formula; space group; case; functional; result
tetragonal Ni2LaAs2; I4/mmm; +0.75% biaxial strain in the (001) plane; PBEsol+DMFT; "largest lasting moment of a d shell in the paramagnet 0.036 μB; largest instantaneous moment of a d shell 0.974 μB; mass enhancement of the quasiparticles 1.204"
rhombohedral RhRbO2; R-3m; -; PBEsol+DMFT; "largest lasting moment of a d shell in the paramagnet 0.036 μB; largest instantaneous moment of a d shell 1.023 μB"